Simulation summary

Task: estimate the r2SCAN, for the best-conducting or the mean polarisation result for Zr3P2Te [P6_3/mmc] (remark: above a zero of ε1 at 2.68 eV that is too damped to count).
Answer: energy of the lowest plasmon for the best-conducting or the mean polarisation 18.77 eV

Q: What does r2SCAN, for the best-conducting or the mean polarisation give for LiMg2Bi [Fm-3m] (remark: above a zero of ε1 at 0.58 eV that is too damped to count)?
A: The energy of the lowest plasmon for the best-conducting or the mean polarisation is 11.27 eV.

Task: estimate the PBEsol, for the best-conducting or the mean polarisation result for YScP [Pnma] (wavelength: 633, thickness: 10) (remark: above a zero of ε1 at 1.24 eV that is too damped to count).
Answer: energy of the lowest plasmon for the best-conducting or the mean polarisation 15.68 eV

Q: What does r2SCAN, for the best-conducting or the mean polarisation give for SrSbSeF [P4/nmm]?
A: The energy of the lowest plasmon for the best-conducting or the mean polarisation is 3.16 eV.

Task: estimate the r2SCAN, for the best-conducting or the mean polarisation result for TaNbS6 [Pm] (wavelength: 633, thickness: 10).
Answer: energy of the lowest plasmon for the best-conducting or the mean polarisation 2.20 eV

Q: What does r2SCAN, for the best-conducting or the mean polarisation give for Mg2CdZn3 [P6_3/mmc]?
A: The energy of the lowest plasmon for the best-conducting or the mean polarisation is 11.18 eV.

Q: What does r2SCAN, for the best-conducting or the mean polarisation give for Li2Hg3 [P4/mbm]?
A: The energy of the lowest plasmon for the best-conducting or the mean polarisation is 7.30 eV.

Task: estimate the r2SCAN, for the best-conducting or the mean polarisation result for YAlGe [Cmcm] (remark: above a zero of ε1 at 0.82 eV that is too damped to count).
Answer: energy of the lowest plasmon for the best-conducting or the mean polarisation 15.40 eV

Task: estimate the PBE, for the best-conducting or the mean polarisation result for MgPt4Al4 [I4/mmm] (wavelength: 633, thickness: 10).
Answer: energy of the lowest plasmon for the best-conducting or the mean polarisation 18.71 eV

Q: What does r2SCAN+rVV10, for the best-conducting or the mean polarisation give for KAcThTe4S2 [I4mm] (remark: above a zero of ε1 at 2.95 eV that is too damped to count)?
A: The energy of the lowest plasmon for the best-conducting or the mean polarisation is 12.02 eV.

Q: What does r2SCAN, for the best-conducting or the mean polarisation give for ScGaAl2 [P4/mmm]?
A: The energy of the lowest plasmon for the best-conducting or the mean polarisation is 15.25 eV.

Q: What does r2SCAN, for the best-conducting or the mean polarisation give for Mg2PdB2 [P6_3/mmc]?
A: The energy of the lowest plasmon for the best-conducting or the mean polarisation is 15.36 eV.

Task: estimate the r2SCAN+rVV10, for the best-conducting or the mean polarisation result for Li2Sb [Cmcm].
Answer: energy of the lowest plasmon for the best-conducting or the mean polarisation 2.71 eV

Q: What does r2SCAN, for the best-conducting or the mean polarisation give for BaGe3 [P6_3/mmc]?
A: The energy of the lowest plasmon for the best-conducting or the mean polarisation is 11.86 eV.

Q: What does PBEsol, for the best-conducting or the mean polarisation give for Ca2ZnAl3 [R-3m] (wavelength: 555, thickness: 10)?
A: The energy of the lowest plasmon for the best-conducting or the mean polarisation is 12.56 eV.

Q: What does r2SCAN, for the best-conducting or the mean polarisation give for IrAlSi [F-43m]?
A: The energy of the lowest plasmon for the best-conducting or the mean polarisation is 21.21 eV.